Relaxed structures from a DFT study of Au on Ga's site at the As core of the 30° Shockley partial in GaAs (F-43m)

They can include metastable forms and reference structures, such as a clean host or a free molecule. Learned potentials proposed many of the starting structures, and made any amorphous part.

The defect in the dipole's cell (As288AuGa287), relaxed in r2SCAN:
576
Lattice="21.4436 -19.6645 0.9696 20.3312 19.6645 -0.8532 0 0 16.0337" pbc="T T T"
As 12.493 9.41 -0.36
Ga 28.651 10.154 -0.291
As 17.199 6.145 -0.183
As 24.129 6.096 -0.151
Ga 19.52 6.947 -0.15
Ga 26.432 6.895 -0.206
As 26.37 9.33 -0.205
As 19.488 9.399 -0.162
Ga 14.829 10.219 -0.232
Ga 21.805 10.206 -0.155
As 14.856 12.679 -0.205
Ga 17.273 3.698 -0.119
Ga 24.209 3.65 -0.098
As 21.81 12.66 -0.118
Ga 17.189 13.491 -0.13
Ga 24.125 13.467 -0.142
As 24.158 15.923 -0.067
Ga 22.024 0.39 0.045
As 17.256 15.947 -0.045
Ga 19.589 16.778 -0.016
As 13.001 -0.392 0.144
Ga 15.247 0.448 0.051
Ga 26.863 -2.86 0.236
Ga 13.05 -2.835 0.288
Au 10.744 -6.351 0.421
As 31.645 -3.584 0.394
Ga 31.623 -6.066 0.495
As 10.895 -3.877 0.53
As 8.378 -7.12 0.639
Ga 6.13 -2.923 0.732
Ga 34.002 -2.804 0.86
As 6.156 -0.444 0.866
Ga 3.917 0.434 0.97
As 41.228 -0.423 1.101
Ga 38.938 0.415 1.159
As 4.227 2.878 1.204
As 34.164 -0.361 1.276
Ga 6.589 3.676 1.269
As 6.639 6.137 1.369
Ga 34.484 3.76 1.497
As 34.515 6.207 1.522
Ga 8.982 6.93 1.557
Ga 11.327 10.256 1.618
As 11.427 2.814 1.686
As 32.189 2.998 1.671
As 13.688 6.135 1.722
Ga 29.901 6.992 1.673
As 29.864 9.43 1.693
As 9.602 -0.646 1.778
Ga 13.745 3.679 1.798
As 27.615 6.126 1.791
Ga 16.017 6.95 1.807
As 15.999 9.406 1.786
As 22.948 9.38 1.849
Ga 18.325 10.215 1.84
Ga 25.256 10.188 1.811
As 25.381 2.849 1.91
As 18.435 2.861 1.911
Ga 20.747 3.669 1.921
Ga 27.678 3.672 1.85
As 20.675 6.121 1.864
Ga 22.987 6.928 1.855
As 25.251 12.638 1.852
As 18.34 12.672 1.877
Ga 20.662 13.487 1.897
As 23.22 -0.424 2.048
As 30.044 -0.408 1.953
Ga 25.521 0.398 2.009
As 20.718 15.942 1.98
Ga 23.038 16.768 1.962
As 16.287 -0.404 2.115
Ga 11.771 0.402 2.083
Ga 18.584 0.413 2.071
As 18.731 -16.785 2.204
Ga 21.044 -15.957 2.173
As 21.104 -13.502 2.247
As 21.044 -3.686 2.188
Ga 16.429 -2.856 2.223
Ga 23.357 -2.874 2.191
Ga 16.49 -12.658 2.304
Ga 23.425 -12.687 2.259
As 16.487 -10.207 2.321
As 23.447 -10.23 2.286
Ga 18.799 -9.401 2.283
Ga 25.772 -9.416 2.331
As 25.767 -6.959 2.304
As 18.775 -6.949 2.261
Ga 14.104 -6.12 2.341
Ga 21.092 -6.138 2.251
As 14.137 -3.672 2.314
As 28.054 -3.68 2.283
Ga 30.375 -2.821 2.32
Ga 11.815 -9.364 2.435
Ga 28.093 -6.136 2.377
Ga 9.599 -3.038 2.426
Ga 32.171 0.657 2.373
As 30.448 -10.258 2.483
As 32.794 -6.932 2.535
As 11.789 -6.901 2.596
Ga 7.236 -6.25 2.612
As 7.286 -3.794 2.669
Ga 35.136 -6.146 2.757
As 35.194 -3.688 2.842
Ga 7.509 0.403 2.751
Ga 37.55 -2.885 2.938
As 2.841 -0.43 2.978
Ga 0.556 0.419 3.037
As 37.792 -0.431 3.145
Ga 35.509 0.373 3.239
As 7.801 2.821 3.265
As 35.615 2.865 3.45
Ga 33.363 7.013 3.538
Ga 10.17 3.591 3.613
As 10.164 6.076 3.596
Ga 31.083 3.845 3.687
As 31.045 6.261 3.678
Ga 12.492 6.936 3.701
As 12.493 9.41 3.65
Ga 28.728 10.224 3.725
As 14.928 2.859 3.847
As 28.841 2.858 3.841
As 17.187 6.128 3.827
Ga 26.461 6.943 3.801
As 19.483 9.393 3.848
As 26.425 9.394 3.803
Ga 14.825 10.225 3.778
As 14.847 12.687 3.807
As 21.918 2.851 3.934
Ga 17.254 3.674 3.895
Ga 24.22 3.667 3.909
As 24.156 6.12 3.856
Ga 19.509 6.938 3.86
Ga 21.8 10.206 3.856
As 21.809 12.663 3.892
Ga 17.18 13.492 3.884
Ga 24.122 13.48 3.868
As 24.194 15.939 3.933
Ga 22.065 0.401 4.043
Ga 28.915 0.378 3.979
As 17.239 15.948 3.975
Ga 19.569 16.776 3.997
As 19.771 -0.417 4.065
As 26.63 -0.425 4.057
Ga 15.062 0.415 4.089
As 22.187 -16.783 4.171
Ga 17.577 -15.958 4.225
Ga 24.517 -15.957 4.184
As 17.588 -3.686 4.221
As 24.533 -3.695 4.218
Ga 19.888 -2.869 4.187
As 12.737 -0.427 4.206
As 17.634 -13.499 4.289
As 24.584 -13.501 4.267
Ga 19.946 -12.681 4.258
Ga 26.917 -12.689 4.331
As 19.959 -10.225 4.283
As 26.95 -10.227 4.349
Ga 15.332 -9.4 4.335
Ga 22.277 -9.412 4.285
As 15.307 -6.954 4.324
As 22.262 -6.957 4.263
Ga 17.621 -6.137 4.267
Ga 24.584 -6.147 4.291
Ga 12.949 -2.875 4.308
Ga 26.851 -2.869 4.252
As 13.021 -10.203 4.407
As 29.299 -6.933 4.407
As 31.663 -3.582 4.399
Ga 29.283 -9.407 4.459
Ga 31.63 -6.065 4.5
As 10.642 -3.641 4.544
As 8.365 -6.993 4.633
Ga 10.64 -6.112 4.581
Ga 6.191 -2.921 4.715
As 6.425 -0.45 4.819
Ga 34.044 -2.842 4.853
Ga 4.099 0.409 4.941
Ga 32.258 0.651 4.857
As 41.157 -0.423 5.13
Ga 38.869 0.418 5.201
As 4.252 2.868 5.203
As 34.383 -0.427 5.27
Ga 6.598 3.675 5.263
As 6.647 6.137 5.366
Ga 34.507 3.763 5.471
As 34.526 6.209 5.524
As 32.229 2.976 5.635
Ga 8.985 6.932 5.559
Ga 11.327 10.26 5.626
As 11.385 2.79 5.717
As 13.675 6.117 5.735
Ga 29.899 7.003 5.71
As 29.883 9.439 5.717
Ga 13.723 3.654 5.816
Ga 27.67 3.68 5.828
As 27.614 6.135 5.799
Ga 16.007 6.939 5.815
As 15.994 9.397 5.792
Ga 18.321 10.209 5.848
Ga 25.264 10.192 5.819
As 30.247 -0.351 5.947
As 18.439 2.858 5.916
As 25.376 2.852 5.919
Ga 20.75 3.67 5.927
As 20.679 6.122 5.869
Ga 22.991 6.931 5.859
As 22.955 9.383 5.854
As 25.244 12.642 5.862
As 18.34 12.666 5.882
Ga 20.659 13.487 5.903
Ga 18.597 0.409 6.042
Ga 25.485 0.399 6.047
As 20.724 15.943 5.978
Ga 23.043 16.778 5.954
As 16.305 -0.419 6.062
As 23.196 -0.425 6.075
As 18.716 -16.782 6.215
Ga 21.033 -15.955 6.184
As 21.046 -3.688 6.205
Ga 16.417 -2.871 6.212
Ga 23.356 -2.875 6.204
As 21.099 -13.499 6.256
Ga 16.499 -12.661 6.307
Ga 23.42 -12.678 6.268
As 16.493 -10.211 6.332
As 23.448 -10.223 6.293
Ga 18.805 -9.402 6.292
Ga 25.775 -9.41 6.341
As 18.783 -6.95 6.275
As 25.776 -6.951 6.31
Ga 14.162 -6.156 6.341
Ga 21.098 -6.14 6.262
As 14.125 -3.704 6.29
As 28.079 -3.661 6.288
Ga 30.405 -2.784 6.318
Ga 11.627 0.39 6.279
Ga 11.867 -9.445 6.437
Ga 28.105 -6.122 6.383
As 30.45 -10.257 6.49
As 11.871 -7.007 6.465
As 32.791 -6.93 6.546
Ga 7.211 -6.217 6.654
As 7.226 -3.775 6.728
Ga 9.518 -2.992 6.653
Ga 35.131 -6.143 6.778
As 35.18 -3.684 6.878
As 2.877 -0.419 6.918
Ga 37.532 -2.873 6.96
Ga 0.586 0.42 6.993
Ga 7.349 0.433 6.953
As 37.709 -0.413 7.202
As 9.517 -0.603 7.271
Ga 35.413 0.451 7.329
As 7.757 2.854 7.292
As 35.598 2.912 7.47
Ga 10.146 3.607 7.634
As 10.153 6.086 7.607
Ga 33.37 6.99 7.557
Ga 31.085 3.726 7.673
As 31.068 6.178 7.675
Ga 12.487 6.938 7.709
As 12.492 9.411 7.657
Ga 28.719 10.221 7.733
As 28.814 2.882 7.838
As 17.194 6.134 7.834
Ga 26.455 6.933 7.812
As 26.422 9.384 7.811
Ga 14.827 10.219 7.785
As 14.856 12.68 7.813
Ga 29.002 0.438 7.911
As 21.914 2.85 7.945
As 14.948 2.854 7.852
Ga 17.261 3.683 7.899
Ga 24.218 3.667 7.919
As 24.149 6.119 7.866
Ga 19.514 6.941 7.867
As 19.485 9.394 7.855
Ga 21.801 10.205 7.863
As 21.8 12.66 7.902
Ga 17.188 13.492 7.889
Ga 24.108 13.474 7.877
As 26.703 -0.413 8.032
As 17.258 15.947 7.973
As 24.14 15.928 7.951
Ga 19.592 16.779 8.003
As 19.727 -0.416 8.082
Ga 15.216 0.416 8.071
Ga 22.028 0.398 8.062
As 22.193 -16.783 8.17
Ga 17.579 -15.954 8.241
Ga 24.522 -15.958 8.182
As 17.567 -3.684 8.228
As 24.546 -3.688 8.225
Ga 19.871 -2.867 8.194
As 12.97 -0.454 8.163
As 17.634 -13.496 8.301
As 24.586 -13.502 8.267
Ga 19.946 -12.68 8.269
Ga 26.92 -12.697 8.334
As 19.963 -10.224 8.292
Ga 22.281 -9.41 8.295
As 15.322 -6.958 8.339
As 22.272 -6.956 8.272
Ga 17.625 -6.138 8.281
Ga 24.593 -6.142 8.298
Ga 12.989 -2.916 8.308
Ga 26.864 -2.86 8.253
As 13.029 -10.229 8.433
As 26.95 -10.232 8.357
Ga 15.335 -9.41 8.351
As 29.294 -6.936 8.417
As 31.647 -3.584 8.411
Ga 29.282 -9.41 8.467
Ga 10.72 -6.302 8.478
Ga 31.623 -6.065 8.512
As 10.759 -3.893 8.507
As 8.386 -7.01 8.623
Ga 6.101 -2.902 8.748
Ga 34.004 -2.803 8.877
As 6.143 -0.428 8.886
Ga 3.905 0.439 8.99
As 41.229 -0.422 9.119
Ga 38.938 0.416 9.177
As 4.219 2.883 9.222
As 34.167 -0.36 9.293
Ga 6.58 3.685 9.287
As 6.636 6.143 9.387
Ga 34.489 3.748 9.517
As 34.525 6.19 9.545
Ga 8.98 6.932 9.575
Ga 11.326 10.257 9.635
As 11.427 2.813 9.701
As 32.191 2.994 9.688
As 13.688 6.134 9.738
Ga 29.907 6.992 9.686
As 29.89 9.43 9.709
As 9.585 -0.617 9.794
Ga 13.743 3.678 9.814
As 27.62 6.13 9.807
Ga 16.016 6.949 9.822
As 15.998 9.405 9.802
Ga 25.267 10.196 9.824
As 18.434 2.858 9.926
As 25.383 2.852 9.926
Ga 20.746 3.67 9.936
Ga 27.68 3.675 9.865
As 20.678 6.122 9.879
Ga 22.99 6.933 9.87
As 22.957 9.386 9.861
Ga 18.323 10.215 9.856
As 25.258 12.647 9.86
As 18.34 12.671 9.896
Ga 20.662 13.488 9.918
As 30.045 -0.41 9.97
Ga 25.523 0.4 10.025
As 20.72 15.943 10.002
Ga 23.04 16.77 9.99
As 16.281 -0.414 10.13
As 23.223 -0.422 10.063
Ga 11.769 0.4 10.098
Ga 18.578 0.409 10.085
As 18.729 -16.784 10.222
Ga 21.042 -15.956 10.191
As 21.049 -3.686 10.205
Ga 16.414 -2.866 10.232
Ga 23.36 -2.872 10.207
As 21.102 -13.501 10.265
Ga 16.495 -12.665 10.323
Ga 23.424 -12.686 10.277
As 16.498 -10.216 10.344
As 23.445 -10.229 10.304
Ga 18.808 -9.404 10.301
Ga 25.771 -9.417 10.349
As 18.797 -6.952 10.28
As 25.766 -6.96 10.322
Ga 21.106 -6.139 10.268
As 14.123 -3.703 10.322
As 28.054 -3.681 10.301
Ga 30.375 -2.822 10.337
Ga 14.165 -6.157 10.352
Ga 28.092 -6.136 10.394
Ga 9.559 -3.006 10.436
Ga 32.172 0.654 10.392
As 30.447 -10.257 10.501
Ga 11.876 -9.449 10.467
As 11.876 -7.011 10.455
As 32.793 -6.931 10.553
Ga 7.229 -6.209 10.643
As 7.257 -3.764 10.695
Ga 35.135 -6.145 10.775
Ga 7.496 0.409 10.776
As 35.194 -3.687 10.859
Ga 37.551 -2.885 10.956
As 2.839 -0.428 11.002
Ga 0.554 0.419 11.057
As 37.793 -0.431 11.164
Ga 35.51 0.373 11.26
As 7.796 2.824 11.28
As 35.615 2.863 11.476
Ga 10.17 3.588 11.627
As 10.163 6.073 11.611
Ga 33.375 6.992 11.569
Ga 31.083 3.844 11.703
As 31.048 6.258 11.692
Ga 12.491 6.935 11.716
As 12.493 9.409 11.666
Ga 28.732 10.216 11.733
As 17.188 6.128 11.842
Ga 26.462 6.942 11.817
As 26.427 9.392 11.816
Ga 14.825 10.224 11.794
As 14.847 12.687 11.824
As 14.928 2.857 11.861
As 21.918 2.852 11.949
As 28.842 2.856 11.856
Ga 17.254 3.674 11.91
Ga 24.22 3.667 11.925
As 24.157 6.12 11.871
Ga 19.51 6.939 11.875
As 19.485 9.394 11.861
Ga 21.802 10.207 11.869
As 21.821 12.664 11.91
Ga 17.18 13.492 11.902
Ga 24.14 13.479 11.888
Ga 28.915 0.377 11.995
As 17.239 15.948 11.994
As 24.203 15.938 11.962
Ga 19.569 16.776 12.018
As 19.772 -0.416 12.078
As 26.629 -0.426 12.073
Ga 15.061 0.414 12.104
Ga 22.065 0.402 12.058
As 22.185 -16.783 12.189
Ga 17.577 -15.958 12.246
Ga 24.515 -15.956 12.204
As 17.586 -3.686 12.23
As 24.533 -3.695 12.236
Ga 19.885 -2.868 12.199
As 12.738 -0.433 12.216
As 17.633 -13.498 12.313
As 24.583 -13.5 12.286
Ga 19.945 -12.681 12.279
As 19.958 -10.224 12.307
Ga 22.277 -9.412 12.305
As 15.339 -6.955 12.338
As 22.262 -6.957 12.287
Ga 17.638 -6.139 12.283
Ga 24.584 -6.148 12.312
Ga 12.951 -2.882 12.317
Ga 26.85 -2.869 12.269
Ga 26.916 -12.69 12.352
As 13.043 -10.238 12.444
As 26.949 -10.227 12.369
Ga 15.34 -9.403 12.358
As 29.297 -6.934 12.425
Ga 10.679 -6.157 12.407
As 31.662 -3.582 12.416
Ga 29.282 -9.407 12.477
Ga 31.629 -6.065 12.518
As 10.654 -3.679 12.511
As 8.393 -7.002 12.62
Ga 6.203 -2.928 12.765
As 6.427 -0.457 12.848
Ga 34.043 -2.842 12.87
Ga 32.257 0.651 12.876
Ga 4.1 0.407 12.965
As 41.156 -0.424 13.15
Ga 38.869 0.418 13.22
As 4.254 2.866 13.221
As 34.382 -0.428 13.29
Ga 6.602 3.667 13.285
As 6.648 6.131 13.386
Ga 34.506 3.766 13.5
As 34.524 6.21 13.561
Ga 8.986 6.93 13.576
Ga 11.327 10.258 13.642
As 11.386 2.786 13.732
As 32.227 2.977 13.653
Ga 29.897 7.005 13.719
As 29.874 9.438 13.732
Ga 13.725 3.654 13.83
Ga 27.67 3.677 13.842
As 13.676 6.118 13.75
As 27.612 6.13 13.814
Ga 16.009 6.94 13.83
As 15.996 9.398 13.808
Ga 25.258 10.183 13.832
As 25.374 2.849 13.935
As 18.441 2.861 13.932
Ga 20.751 3.67 13.942
As 20.678 6.121 13.885
Ga 22.99 6.928 13.874
As 22.949 9.38 13.867
Ga 18.324 10.21 13.863
As 25.272 12.632 13.879
As 18.344 12.666 13.898
Ga 20.666 13.485 13.919
As 30.245 -0.351 13.964
As 20.727 15.942 13.997
Ga 23.047 16.773 13.979
As 16.312 -0.412 14.075
As 23.194 -0.427 14.091
Ga 18.601 0.412 14.055
Ga 25.484 0.397 14.063
As 18.716 -16.782 14.235
Ga 21.033 -15.955 14.204
As 21.041 -3.688 14.22
Ga 16.42 -2.865 14.22
Ga 23.352 -2.876 14.22
As 21.099 -13.499 14.276
Ga 16.494 -12.654 14.332
Ga 23.419 -12.678 14.288
As 23.447 -10.222 14.313
Ga 18.8 -9.399 14.315
As 11.848 -6.968 14.333
As 25.775 -6.95 14.331
As 18.774 -6.947 14.304
Ga 14.129 -6.148 14.321
Ga 21.09 -6.14 14.286
As 14.133 -3.692 14.3
As 28.077 -3.66 14.305
Ga 30.403 -2.784 14.335
Ga 11.629 0.384 14.289
As 16.488 -10.204 14.362
Ga 11.846 -9.399 14.431
Ga 25.774 -9.409 14.36
Ga 28.103 -6.122 14.401
As 30.449 -10.258 14.507
As 32.79 -6.931 14.563
Ga 7.272 -6.263 14.683
Ga 9.585 -3.085 14.672
Ga 35.13 -6.144 14.794
As 7.271 -3.816 14.76
As 35.178 -3.685 14.895
As 2.878 -0.423 14.939
Ga 37.53 -2.874 14.977
Ga 0.588 0.419 15.012
Ga 7.376 0.405 14.971
As 37.708 -0.413 15.219
As 9.542 -0.667 15.273
Ga 35.412 0.45 15.349
As 7.771 2.834 15.31
As 35.598 2.91 15.493
Ga 10.152 3.605 15.65
As 10.156 6.084 15.623
Ga 33.352 7.032 15.579
Ga 31.083 3.733 15.689
As 31.062 6.187 15.691
Ga 12.489 6.937 15.725
Ga 29.001 0.439 15.928
As 14.962 2.879 15.868
As 28.813 2.884 15.855
As 26.701 -0.412 16.049
As 21.905 2.84 15.962
As 19.723 -0.419 16.098
As 22.196 -16.784 16.188
Ga 24.526 -15.96 16.2
As 17.561 -3.681 16.243
As 24.543 -3.687 16.242
Ga 19.866 -2.87 16.21
Ga 17.578 -15.952 16.26
As 17.633 -13.494 16.321
As 24.588 -13.504 16.284
Ga 19.945 -12.679 16.288
As 19.961 -10.223 16.313
Ga 22.279 -9.409 16.314
As 22.268 -6.955 16.293
Ga 17.584 -6.135 16.301
Ga 24.59 -6.141 16.317
Ga 26.922 -12.699 16.352
As 12.993 -10.173 16.45
As 26.951 -10.234 16.374
Ga 15.31 -9.387 16.37
As 15.262 -6.936 16.355
As 29.294 -6.937 16.434
Ga 29.282 -9.411 16.484
